First-principles data

Task: estimate the PBEsol result for Sc_Sr in C3HfN6Sr [R3, #146] (1 in every 4 substituted).
Answer: lattice constant a 6.320 Å, lattice constant c 14.70 Å, mean distance from the doped site to its 6 nearest neighbours 2.266 Å and change in volume per atom -3.277 %

Q: What does PET-OMat-S (machine-learned potential) give for GeNi2Si [Pmn2_1, #31]?
A: The shear modulus (Hill average) is 57.04 GPa and the Young's modulus (Hill average) is 151.7 GPa.

Task: estimate the PBE result for the (010) surface of Al2GaP2As [Imm2] (17.6 Å film) (remark: doubtful: it includes the strain energy of another functional's geometry).
Answer: surface energy 0.93 J/m2

Q: What does PBE+D3(BJ) give for SeTeZn2(11-20) surface [P3m1, #156] (thickness t = 4.2 Å) (remark: doubtful: it includes the strain energy of another functional's geometry)?
A: The surface energy is 0.36 J/m2.

Task: estimate the PBEsol result for In2N5Sc3(1 0 0) surface [C2/m, #12] (thickness t = 9.3 Å).
Answer: electron affinity 3.56 eV

Task: estimate the HSE06 result for the (111) surface of diamond cubic Si [Fd-3m] (12.6 Å film, hydrogen-capped).
Answer: electron affinity 3.50 eV

Task: estimate the PBEsol+D3(BJ) result for AlH3(11-20) surface [R-3c, #167] (thickness t = 4.5 Å).
Answer: ionization potential 6.29 eV

Task: estimate the LDA result for the (1 0 0) face of stishovite (O2Si) [P4_2/mnm, #136] (thickness t = 8.5 Å).
Answer: surface energy 1.74 J/m2
Experimentally, O2Si (phase not stated) has a mean surface energy of 0.287 J/m².

Q: What does MACE-MPA-0 (machine-learned potential) give for BaCaO6Sn2 [Fm-3m, #225]?
A: The bulk modulus is 143 GPa.

Task: estimate the r2SCAN result for pyrite-type AuSb2(0 0 1) surface (thickness t = 10.2 Å).
Answer: density of states within about 0.2 eV of the Fermi level 0.370 states/eV per atom

Q: What does PBEsol give for MgPb2 [P-6m2, #187]?
A: The density of states within about 0.4 eV of the Fermi level is 0.477 states/eV per atom.

Task: estimate the HSE06@PBE result for elpasolite AlF6K2Na(1 1 0) surface (thickness t = 11.5 Å).
Answer: ionization potential 9.27 eV

Task: estimate the PBEsol result for AlLuMgY(1 1 0) surface [F-43m, #216] (thickness t = 10.2 Å).
Answer: work function 3.90 eV

Task: estimate the PBE result for C_N (site 1 of 6) in AlIn2N3 [P3m1, #156] (5.56% C substitution).
Answer: lattice constant a 3.434 Å, lattice constant c 16.75 Å, mean distance from the doped site to its 4 nearest neighbours 2.134 Å and change in volume per atom 0.713 %

Q: What does LDA give for CaSrTe2(1 1 0) surface [P4/mmm, #123] (thickness t = 19.4 Å)?
A: The electron affinity is 3.09 eV.

Task: estimate the r2SCAN result for As2In6P3Sb [P31m, #157].
Answer: formation energy -0.33 eV/atom